With r²SCAN, we obtain for HfMn$_{2}$Al$_{4}$ in I4/mmm (remark: doubtful) an orbital part of the moment on the most strongly magnetic element of 0.039 Bohr magnetons.
Calculations on CrAl$_{3}$ in P6$_{3}$/mmc with r²SCAN (remark: doubtful) yield an orbital part of the moment on the most strongly magnetic element of -0.004 Bohr magnetons.
Calculations on V$_{3}$CrPt$_{12}$ in Im-3m with r²SCAN yield an orbital part of the moment on the most strongly magnetic element of 0.072 Bohr magnetons, a formation energy referenced to the Pm-3m phases of VPt$_{3}$ and CrPt$_{3}$ of -11.58 meV per atom, an isotropic Poisson ratio (VRH) of 0.300, a longitudinal wave speed c$_{L}$ in a polycrystal of 4.743 km s⁻¹, a polycrystalline transverse sound velocity of 2.536 km s⁻¹ and a Debye temperature (elastic) of 343.6 K.
Calculations on Co11Pb3Si2 in P4/mmm with r²SCAN (remark: doubtful) yield an orbital part of the moment on the most strongly magnetic element of 0.048 Bohr magnetons.